First-principles data

ordered Ba₀.₅Sr₀.₅Pb₂ (space group P2/m, #10), superlattice with 1/1 periodicity by DFT (PBEsol) -> Voigt–Reuss–Hill shear modulus 16.25 GPa, Young's modulus (Voigt–Reuss–Hill average) 42.03 GPa, Poisson's ratio νH in the Hill approximation 0.293, longitudinal sound velocity vl (polycrystalline) 2.587 km s⁻¹, polycrystalline shear wave velocity 1.399 km s⁻¹, elastic Debye temperature θD 141.9 K
CrMnB₄ (space group P6/mmm, #191), superlattice with 2/2 periodicity by r2SCAN meta-GGA (remark: doubtful) -> Voigt–Reuss–Hill shear modulus 171.9 GPa, Young's modulus (Voigt–Reuss–Hill average) 407.6 GPa, c11 589.1 GPa, c12 136.3 GPa, c13 74.54 GPa, c33 309.2 GPa